{"formula": "otherwise H-covered Si(110)", "case": "reaction SiH3Cl(g) → SiH3* + Cl* (dissociative adsorption) at two top atoms that surface each other across a trough (bare Si and bare Si), 1.25 nm² cell", "xc": "HSE06-D3(BJ)//r2SCAN+rVV10", "remark": "not checked against measurements", "adsorption energy before reaction (negative if bound) [eV]": -0.37, "reaction energy (from the separated reactants to the product) [eV]": -2.53}
{"formula": "OH-terminated α-cristobalite SiO2(101) with 4.9 OH nm⁻² as single silanols", "case": "reaction O-H* + SiH2(NEt2)2 → O-SiH(NEt2)2* + H2 (first ligand exchange), simulation cell of area 1.63 nm²", "xc": "HSE06-D3(BJ)//r2SCAN+rVV10", "remark": "not checked against measurements", "adsorption energy before reaction (negative if bound) [eV]": -1.07, "reaction energy (from the separated reactants to the separated products) [eV]": -1.80, "reaction energy (from the separated reactants to the separated products, at the best site found) [eV]": -1.90, "reaction energy (from the separated reactants to the adsorbed products, before desorption) [eV]": -1.81, "desorption energy of the gaseous product [eV]": 0.01}
{"formula": "Si0.5Ge0.5(100)-(2×1), with one H on each dimer atom", "case": "etch step (*Si)2GeF2 + HF(g) → (*Si)GeF3 + *SiH (HF breaking the Ge-Si back bond; once the site has reacted with 1 HF), at a site where one Ge atom starts bonded to F at 1.74, F at 1.76, Si at 2.39, Si at 2.39 Å, 1.22 nm² cell", "xc": "RPBE//r2SCAN+rVV10", "remark": "not checked against measurements; one random arrangement of the alloy", "adsorption energy before reaction (negative if bound) [eV]": -0.13, "reaction energy (from the separated reactants to the product) [eV]": 0.10}